{"formula": "Ag3PSe4", "sg": "P-43m", "xc": "SevenNet-l3i5 (machine-learned potential)", "bulk elastic modulus [GPa]": 40}
{"formula": "CoIr3Ge4", "sg": "Pm, monoclinic", "xc": "DFT-PBEsol", "bulk elastic modulus [GPa]": 182}